- bare TiN(100), reaction hexyne → C6H9* + H* (by C-H scission, with the H going to the surface's N; hexyne = 3-hexyne), 1.16 nm² cell: r2SCAN+rVV10 H-N distance at the transition state (a bond that the reaction forms) 1.26 Å, C-H distance at the transition state (a bond that the reaction breaks) 1.47 Å, lower bound on the transition state's imaginary frequency 1164 cm-1
- amorphous InGaZnO4 with 6.9 OH per nm², reaction O-H* + SiH3(NiPr2) → O-SiH3* + HNiPr2 (first ligand exchange), 1.16 nm² cell: r2SCAN+rVV10 (remark: one patch of a glass that a learned potential made) H-N distance at the transition state (a bond that the reaction forms) 1.06 Å, Si-O distance at the transition state (a bond that the reaction forms) 2.74 Å, O-H distance at the transition state (a bond that the reaction breaks) 1.67 Å, Si-N distance at the transition state (a bond that the reaction breaks) 1.84 Å, lower bound on the transition state's imaginary frequency 72 cm-1
- α-cristobalite SiO₂(101) surface with 4.9 single silanol groups/nm², reaction O-H* + SiH3(NMe2) → O-SiH3* + HNMe2 (first ligand exchange), in-plane supercell area of 1.63 nm²: r2SCAN+rVV10 H-N distance at the transition state (a bond that the reaction forms) 1.05 Å, Si-O distance at the transition state (a bond that the reaction forms) 2.61 Å, O-H distance at the transition state (a bond that the reaction breaks) 1.77 Å, Si-N distance at the transition state (a bond that the reaction breaks) 1.84 Å
- amorphous Si3N4 with 4.3 NH2 and 4.3 NH per nm², reaction MeSO3H → O3SMe* + H* (by O-H scission, opening one of the surface's Si-N bonds; MeSO3H = methanesulfonic acid), 1.16 nm² cell: r2SCAN+rVV10 (remark: one patch of a glass that a learned potential made; the slab has a lower form) H-N distance at the transition state (a bond that the reaction forms) 1.01 Å, O-Si distance at the transition state (a bond that the reaction forms) 1.76 Å, O-H distance at the transition state (a bond that the reaction breaks) 2.83 Å, N-Si distance at the transition state (a bond that the reaction breaks) 2.63 Å, lower bound on the transition state's imaginary frequency 118 cm-1
- otherwise H-covered AlN(0001)-2×2 with N adatoms, reaction NH2* + H* → NH3(g) (recombinative desorption) at an adatom and the nearest rest atom (N-H and Al-NH2), in-plane supercell area of 1.00 nm²: r2SCAN+rVV10 H-N distance at the transition state (a bond that the reaction forms) 1.27 Å, N-H distance at the transition state (a bond that the reaction breaks) 1.50 Å, Al-N distance at the transition state (a bond that the reaction breaks) 2.00 Å, lower bound on the transition state's imaginary frequency 1195 cm-1
- Cu2O(100) with 5.6 bridging OH per nm² (a model of copper's native oxide), reaction O-H* + Mo(NMe2)4 → O-Mo(NMe2)3* + HNMe2 (Mo(NMe2)4 = tetrakis(dimethylamido)molybdenum), 1.43 nm² cell: r2SCAN+rVV10 H-N distance at the transition state (a bond that the reaction forms) 1.11 Å, Mo-O distance at the transition state (a bond that the reaction forms) 2.96 Å, O-H distance at the transition state (a bond that the reaction breaks) 1.46 Å, Mo-N distance at the transition state (a bond that the reaction breaks) 2.10 Å, lower bound on the transition state's imaginary frequency 29 cm-1, zero-point correction to the transition-state energy (relative to the separated reactants) 0.05 eV
- 2×1-reconstructed Si(100) with each dimer atom terminated by one H, reaction Si-H* + ZrCp(NMe2)3 → Si-Zr(C5H5)(NMe2)2* + HNMe2 (ligand exchange on a hydrogen-ended surface), A = 1.18 nm² per surface cell: r2SCAN+rVV10 H-N distance at the transition state (a bond that the reaction forms) 1.35 Å, Zr-Si distance at the transition state (a bond that the reaction forms) 4.54 Å, Si-H distance at the transition state (a bond that the reaction breaks) 1.81 Å, Zr-N distance at the transition state (a bond that the reaction breaks) 2.20 Å, lower bound on the transition state's imaginary frequency 975 cm-1
- a-Al₂O₃ slab with 7.2 surface OH per nm², reaction O-H* + Zr(NMe2)4 → O-Zr(NMe2)3* + HNMe2 (Zr(NMe2)4 = tetrakis(dimethylamido)zirconium), A = 1.11 nm² per cell: r2SCAN+rVV10 (remark: crowded by its periodic images; one patch of a glass that a learned potential made; the slab has a lower form) H-N distance at the transition state (a bond that the reaction forms) 1.41 Å, Zr-O distance at the transition state (a bond that the reaction forms) 2.76 Å, O-H distance at the transition state (a bond that the reaction breaks) 1.12 Å, Zr-N distance at the transition state (a bond that the reaction breaks) 2.25 Å, lower bound on the transition state's imaginary frequency 545 cm-1, zero-point correction to the transition-state energy (relative to the separated reactants) 0.13 eV
- hydroxylated HfO₂ (monoclinic) (1̄11), 2.3 terminal + 2.3 bridging OH/nm^2, reaction O-Hf(C5H5)(NMe2)2* + H2O → O-Hf(C5H5)(NMe2)(OH)* + HNMe2 (co-reactant's ligand exchange; following O-H* + HfCp(NMe2)3 → O-Hf(C5H5)(NMe2)2* + HNMe2; the grafted Hf is bonded to two O of the surface), A = 1.31 nm² per surface cell: r2SCAN+rVV10 H-N distance at the transition state (a bond that the reaction forms) 1.46 Å, Hf-O distance at the transition state (a bond that the reaction forms) 2.21 Å, O-H distance at the transition state (a bond that the reaction breaks) 1.08 Å, Hf-N distance at the transition state (a bond that the reaction breaks, shorter of two) 2.33 Å, Hf-N distance at the transition state (a bond that the reaction breaks, longer of two) 2.93 Å, lower bound on the transition state's imaginary frequency 265 cm-1
- monoclinic ZrO₂(1̄11), hydroxylated (4.5 bridging OH per nm²), reaction O-H* + Mo(NtBu)2(NMe2)2 → O-Mo(NtBu)(NHtBu)(NMe2)2* (Mo(NtBu)2(NMe2)2 = bis(tert-butylimido)bis(dimethylamido)molybdenum), A = 1.33 nm² per cell: r2SCAN+rVV10 H-N distance at the transition state (a bond that the reaction forms) 1.15 Å, Mo-O distance at the transition state (a bond that the reaction forms) 2.20 Å, O-H distance at the transition state (a bond that the reaction breaks) 1.38 Å, lower bound on the transition state's imaginary frequency 122 cm-1
- hydroxylated wurtzite ZnO(0001), with 5.6 bridging OH per nm², reaction O-H* + SiMe3(NMe2) → O-SiMe3* + HNMe2 (first ligand exchange), 1.08 nm² cell: r2SCAN+rVV10 (remark: the polar slab has an unscreened field) H-N distance at the transition state (a bond that the reaction forms) 1.68 Å, Si-O distance at the transition state (a bond that the reaction forms) 1.72 Å, O-H distance at the transition state (a bond that the reaction breaks) 1.00 Å, Si-N distance at the transition state (a bond that the reaction breaks) 2.32 Å, lower bound on the transition state's imaginary frequency 120 cm-1